Computed values

Within HSE06 hybrid DFT, monoclinic CsRbNaCl3 [P2_1/m] is found to have a calculated energy gap of 5.99 eV. Within r²SCAN+rVV10, orthorhombic K3WS4 [Pnma] is found to have a calculated energy gap of 0.16 eV. triclinic C14H9IN2 [P-1] was studied in HSE06 hybrid DFT, where its calculated energy gap equals 2.82 eV. tetragonal Zr(IO3)4 [P4/n] was studied in HSE06 hybrid DFT, where its calculated energy gap equals 4.76 eV. Within HSE06 hybrid DFT, monoclinic K2NaNpBr6 [P2_1/c] is found to have a calculated energy gap of 3.79 eV. Within HSE06 hybrid DFT, monoclinic C6H5O3N [P2_1/m] is found to have a calculated energy gap of 3.66 eV. Within HSE06 hybrid DFT, monoclinic RbFe2Br8 [C2/m] is found to have a calculated energy gap of 0.00 eV. CdNiIO6 [P-31c] was studied in HSE06 hybrid DFT, where its calculated energy gap equals 2.34 eV. tetragonal C24H20BCs [I-42m] was studied in HSE06 hybrid DFT, where its calculated energy gap equals 4.78 eV. Within r²SCAN+rVV10, trigonal Sn2TeS6 [P-31m] is found to have a calculated energy gap of 0.97 eV. Within HSE06 hybrid DFT, YTaC2 [R-3m] is found to have a calculated energy gap of 0.00 eV. monoclinic Ag2HfTe3 [C2/m] was studied in HSE06 hybrid DFT, where its calculated energy gap equals 1.05 eV.